Simulation summary

compound, space group, system, functional, result
Si3AsH6, P-3, -, a fit to the RPA's screening (on r²SCAN's bands), inverse range of the screening 0.98 Å⁻¹
Ca6PtGa2, P-62m, compare: mixture, GGA-PBEsol, volume in PBEsol 27.69 Å³ per atom; formation energy in PBEsol -0.448 eV per atom; largest moment on an atom in PBEsol 0.00 μB
SmMnSi2, Cmcm, -, r²SCAN, energy of the cheapest swap of two unlike atoms 1.60 eV
Ca4Sc7HfZr4AsS23, P1, -, DD-r²SCANH with spin-orbit coupling, calculated band gap 2.00 eV
Mg2Zr3N5, C2/m, -, r²SCAN, density 5.66 g/cm³; energy above competing phases 10 meV/atom; cohesive energy 6.12 eV/atom; states at Fermi level 0.15 per eV per atom
Mg4Se3S, Pm-3m, -, r²SCAN+rVV10, magnetic moment 0.00 μB per atom
Sc2Ga4O9, C2/m, (100) surface plane, r²SCAN, ionization energy 6.57 eV
La2RuIr3, P-3m1, -, r²SCAN+rVV10, density 14.07 g/cm³; energy above competing phases 30 meV/atom; cohesive energy 6.93 eV/atom; states at Fermi level 0.74 per eV per atom